Q: What does r2SCAN meta-GGA give for an O atom (bonded to 1 In and 3 Zn; to 1 Ga and 2 Zn without the defect; 2.50 Å from the defect) at interstitial H (charge -1; as H on metal; nearest metals Ga at 1.6 Å, Zn at 1.8 Å, Zn at 2.9 Å, Ga at 3.1 Å and Zn at 3.5 Å) in amorphous form of InGaZnO₄ (remark: not checked against measurements; a learned potential made the glass; usually not the lowest form at this charge; includes a lasting rearrangement of the glass; without the cell's charged background, about 0.2 eV higher per unit of positive charge; with the core hole its sign may differ)?
A: The O 1s binding energy shift without final-state effects, relative to the O average in the defect-free film is -0.74 eV and the O 1s binding energy shift without final-state effects, relative to the same atom in the absence of the defect is -0.46 eV.

Q: What does r2SCAN meta-GGA give for an O atom (bonded to 4 Zn; 2.43 Å from the defect) at interstitial H (charge +1; as a hydroxyl; nearest metals Zn at 2.3 Å, Zn at 2.4 Å, Ga at 2.5 Å, Zn at 2.5 Å and Zn at 2.6 Å) in amorphous Ga-Zn mixed oxide with a molar Ga-to-Zn ratio of 1:2 (remark: not checked against measurements; a learned potential made the glass; without the cell's charged background, about 0.2 eV higher per unit of positive charge; with the core hole its sign may differ)?
A: The O 1s binding energy shift without final-state effects, relative to the O average in the defect-free film is -0.37 eV and the O 1s binding energy shift without final-state effects, relative to the same atom in the absence of the defect is 0.07 eV.

Q: What does r2SCAN meta-GGA give for an O atom (neighbours Zn at 1.93 Å (which has 4 O), In at 2.08 Å (5 O), In at 2.17 Å (6 O); 3.85 Å from the defect) at an O vacancy holding two H (charge 0; as two H on metals; the missing O was bonded to 3 In and 1 Zn; nearest metals In at 2.1 Å, Zn at 2.3 Å, In at 2.5 Å, In at 2.6 Å and Zn at 3.4 Å) in amorphous In-Ga-Zn oxide (In:Ga:Zn = 1:1:2) (remark: not checked against measurements; a learned potential made the glass; includes a lasting rearrangement of the glass; with the core hole its sign may differ)?
A: The O 1s binding energy shift without final-state effects, relative to the O average in the defect-free film is -0.59 eV and the O 1s binding energy shift without final-state effects, relative to the same atom in the absence of the defect is -0.57 eV.

Q: What does r2SCAN meta-GGA give for an O atom (bonded to 2 Ga and 2 Zn; to 2 Ga and 1 Zn without the defect; 3.07 Å from the defect) at an O vacancy (charge +2; the missing O was bonded to 2 Ga and 1 Zn; nearest metals Ga at 1.9 Å, Ga at 2.0 Å, Zn at 2.2 Å, Zn at 3.1 Å and Ga at 3.2 Å) in amorphous Ga-Zn mixed oxide with a molar Ga-to-Zn ratio of 1:1 (remark: not checked against measurements; a learned potential made the glass; without the cell's charged background, about 0.2 eV higher per unit of positive charge; with the core hole its sign may differ)?
A: The O 1s binding energy shift without final-state effects, relative to the O average in the defect-free film is 0.88 eV and the O 1s binding energy shift without final-state effects, relative to the same atom in the absence of the defect is 0.33 eV.

Task: estimate the r2SCAN meta-GGA result for an O atom (bonded to 2 In and 2 Zn; 3.19 Å from the defect) at an O vacancy holding one H (charge +1; as H on metal; the missing O was bonded to 2 In and 2 Zn; nearest metals In at 2.1 Å, In at 2.3 Å, Zn at 2.5 Å, Zn at 3.1 Å and In at 3.7 Å) in amorphous In-Ga-Zn oxide (In:Ga:Zn = 2:1:2) (remark: not checked against measurements; a learned potential made the glass; without the cell's charged background, about 0.2 eV higher per unit of positive charge; with the core hole its sign may differ).
Answer: O 1s binding energy shift without final-state effects, relative to the O average in the defect-free film 0.34 eV and O 1s binding energy shift without final-state effects, relative to the same atom in the absence of the defect 0.28 eV

Task: estimate the r2SCAN meta-GGA result for an O atom (bonded to 4 In; 3.96 Å from the defect) at an O vacancy holding one H (charge -1; as H on metal; the missing O was bonded to 4 In; nearest metals Ga at 1.7 Å, In at 1.7 Å, In at 1.8 Å, In at 3.2 Å and Zn at 3.6 Å) in amorphous In-Ga-Zn-O (In:Ga:Zn = 4:1:1) (remark: not checked against measurements; a learned potential made the glass; it may ionize in a larger cell; metals trap two of the electrons, and in HSE06 such forms are almost never as stable as charge +1; without the cell's charged background, about 0.2 eV higher per unit of positive charge; with the core hole its sign may differ).
Answer: O 1s binding energy shift without final-state effects, relative to the O average in the defect-free film -0.01 eV and O 1s binding energy shift without final-state effects, relative to the same atom in the absence of the defect 0.08 eV

Q: What does r2SCAN meta-GGA give for an O atom (bonded to 3 Ga; 2.62 Å from the defect) at interstitial H (charge -1; as H on metal; nearest metals Ga at 1.6 Å, Ga at 2.4 Å, Ga at 2.6 Å, Ga at 2.9 Å and Ga at 2.9 Å) in amorphous form of Ga₂O₃ (remark: not checked against measurements; a learned potential made the glass; the structure isn't a minimum in HSE06; usually not the lowest form at this charge; without the cell's charged background, about 0.2 eV higher per unit of positive charge; with the core hole its sign may differ)?
A: The O 1s binding energy shift without final-state effects, relative to the O average in the defect-free film is 0.07 eV and the O 1s binding energy shift without final-state effects, relative to the same atom in the absence of the defect is -0.23 eV.

Q: What does r2SCAN meta-GGA give for an O atom (bonded to 3 In and 1 Ga; 4.00 Å from the defect) at interstitial H (charge -1; as a hydroxyl; nearest metals Ga at 2.4 Å, In at 2.4 Å, Zn at 2.5 Å, Zn at 2.7 Å and In at 3.1 Å) in amorphous In-Ga-Zn oxide (In:Ga:Zn = 2:2:1) (remark: not checked against measurements; a learned potential made the glass; metals trap two of the electrons, and in HSE06 such forms are almost never as stable as charge +1; includes a lasting rearrangement of the glass; without the cell's charged background, about 0.2 eV higher per unit of positive charge; with the core hole its sign may differ)?
A: The O 1s binding energy shift without final-state effects, relative to the O average in the defect-free film is 0.52 eV and the O 1s binding energy shift without final-state effects, relative to the same atom in the absence of the defect is 0.00 eV.

Task: estimate the r2SCAN meta-GGA result for an O atom (bonded to 2 In and 1 Ga; 3.46 Å from the defect) at interstitial H (charge -1; as a hydroxyl; nearest metals In at 2.6 Å, Ga at 2.6 Å, In at 2.8 Å, In at 2.8 Å and In at 3.1 Å) in amorphous In-Ga mixed oxide with a molar In-to-Ga ratio of 3:1 (remark: not checked against measurements; a learned potential made the glass; it may ionize in a larger cell; metals trap two of the electrons, and in HSE06 such forms are almost never as stable as charge +1; includes a lasting rearrangement of the glass; without the cell's charged background, about 0.2 eV higher per unit of positive charge; with the core hole its sign may differ).
Answer: O 1s binding energy shift without final-state effects, relative to the O average in the defect-free film -0.64 eV and O 1s binding energy shift without final-state effects, relative to the same atom in the absence of the defect -0.33 eV

Q: What does r2SCAN meta-GGA give for an O atom (bonded to 2 In and 2 Zn; 3.32 Å from the defect) at an O vacancy (charge +2; the missing O was bonded to 4 In; nearest metals In at 2.3 Å, In at 2.4 Å, In at 2.5 Å, In at 2.6 Å and In at 3.6 Å) in amorphous In-Ga-Zn oxide (In:Ga:Zn = 3:1:1) (remark: not checked against measurements; a learned potential made the glass; without the cell's charged background, about 0.2 eV higher per unit of positive charge; with the core hole its sign may differ)?
A: The O 1s binding energy shift without final-state effects, relative to the O average in the defect-free film is 0.20 eV and the O 1s binding energy shift without final-state effects, relative to the same atom in the absence of the defect is 0.20 eV.

Task: estimate the r2SCAN meta-GGA result for an O atom (neighbours Ga at 1.91 Å (which has 4 O), Zn at 2.08 Å (4 O), In at 2.25 Å (5 O), In at 2.31 Å (5 O); 2.26 Å from the defect) at an O vacancy (charge +2; the missing O was bonded to 1 In and 2 Ga; nearest metals In at 2.2 Å, Ga at 2.2 Å, Ga at 2.3 Å, In at 3.4 Å and Zn at 3.4 Å) in amorphous In-Ga-Zn-O (In:Ga:Zn = 2:3:1) (remark: not checked against measurements; a learned potential made the glass; without the cell's charged background, about 0.2 eV higher per unit of positive charge; with the core hole its sign may differ).
Answer: O 1s binding energy shift without final-state effects, relative to the O average in the defect-free film 0.73 eV and O 1s binding energy shift without final-state effects, relative to the same atom in the absence of the defect 1.07 eV

Task: estimate the r2SCAN meta-GGA result for interstitial H (charge -1; with two electrons trapped on metals) in amorphous In-Zn mixed oxide with a molar In-to-Zn ratio of 1:2 (remark: not checked against measurements; a learned potential made the glass; without the cell's charged background, about 0.2 eV higher per unit of positive charge; with the core hole its sign may differ; most sites may ionize in a larger cell; some sites include a lasting rearrangement of the glass; most sites are probably less stable than at charge +1).
Answer: initial-state O 1s ⟨E_B(with defect) − E_B(without defect)⟩ over the same non-OH O atoms within 4 Å of the defect (average of 8 sites) -0.09 eV, initial-state O 1s core-level shift (CLS) in binding energy, averaged over non-OH O within a 4 Å radius of the defect versus the same atoms in the pristine host, lowest among 8 defect sites -0.27 eV and initial-state O 1s binding energy shift (averaged over non-hydroxyl O within 4 Å of the defect, relative to the same atoms in the defect-free structure, maximum of 8 sites) 0.00 eV

Q: What does r2SCAN meta-GGA give for an O atom (bonded to 2 In, 1 Ga and 1 Zn; 2.67 Å from the defect) at an O vacancy holding two H (charge 0; as two H on metals; the missing O was bonded to 2 In and 1 Ga; nearest metals In at 1.8 Å, Ga at 2.1 Å, In at 2.4 Å, Ga at 3.1 Å and Zn at 3.4 Å) in amorphous In-Ga-Zn oxide (In:Ga:Zn = 3:1:2) (remark: not checked against measurements; a learned potential made the glass; includes a lasting rearrangement of the glass; with the core hole its sign may differ)?
A: The O 1s binding energy shift without final-state effects, relative to the O average in the defect-free film is 0.60 eV and the O 1s binding energy shift without final-state effects, relative to the same atom in the absence of the defect is 0.10 eV.

Q: What does r2SCAN meta-GGA give for an O atom (bonded to 3 In and 1 Zn; 2.47 Å from the defect) at an O vacancy holding one H (charge +1; as H on metal; the missing O was bonded to 3 In and 1 Zn; nearest metals In at 1.9 Å, In at 2.5 Å, Zn at 2.6 Å, In at 2.7 Å and In at 3.3 Å) in amorphous In-Ga-Zn-O (In:Ga:Zn = 2:1:1) (remark: not checked against measurements; a learned potential made the glass; includes a lasting rearrangement of the glass; without the cell's charged background, about 0.2 eV higher per unit of positive charge; with the core hole its sign may differ)?
A: The O 1s binding energy shift without final-state effects, relative to the O average in the defect-free film is 0.51 eV and the O 1s binding energy shift without final-state effects, relative to the same atom in the absence of the defect is 0.24 eV.

Task: estimate the r2SCAN meta-GGA result for an O atom (bonded to 3 In and 1 Zn; 3.35 Å from the defect) at an O vacancy holding two H (charge 0; as two H on metals; the missing O was bonded to 3 In and 1 Zn; nearest metals In at 2.1 Å, In at 2.2 Å, Zn at 2.3 Å, In at 3.1 Å and In at 3.2 Å) in amorphous In-Ga-Zn-O (In:Ga:Zn = 10:1:1) (remark: not checked against measurements; a learned potential made the glass; with the core hole its sign may differ).
Answer: O 1s binding energy shift without final-state effects, relative to the O average in the defect-free film -0.34 eV and O 1s binding energy shift without final-state effects, relative to the same atom in the absence of the defect -0.51 eV

Q: What does r2SCAN meta-GGA give for an O atom (bonded to 2 In and 1 Ga; 3.89 Å from the defect) at an O vacancy holding one H (charge -1; as H on metal; the missing O was bonded to 3 In and 1 Ga; nearest metals Ga at 2.0 Å, In at 2.3 Å, In at 2.3 Å, In at 2.8 Å and Zn at 3.5 Å) in amorphous In-Ga-Zn-O (In:Ga:Zn = 3:2:1) (remark: not checked against measurements; a learned potential made the glass; it may ionize in a larger cell; metals trap two of the electrons, and in HSE06 such forms are almost never as stable as charge +1; includes a lasting rearrangement of the glass; without the cell's charged background, about 0.2 eV higher per unit of positive charge; with the core hole its sign may differ)?
A: The O 1s binding energy shift without final-state effects, relative to the O average in the defect-free film is -0.01 eV and the O 1s binding energy shift without final-state effects, relative to the same atom in the absence of the defect is -0.20 eV.